Computed values

- low-density a-InGaZnO4 model with ρ = 4.75 g·cm⁻³, O atom (bonded to 4 Zn; 3.82 Å from the defect) at interstitial H (charge -1; as a hydroxyl; nearest metals Zn at 2.4 Å, In at 2.5 Å, Zn at 2.5 Å, Zn at 2.9 Å and Ga at 3.1 Å): LAK on r²SCAN geometries (remark: such values missed their lab check; a learned potential made the glass; metals trap two of the electrons, and in HSE06 such forms are almost never as stable as charge +1) quadrupole coupling C_Q of ¹⁷O 1.53 MHz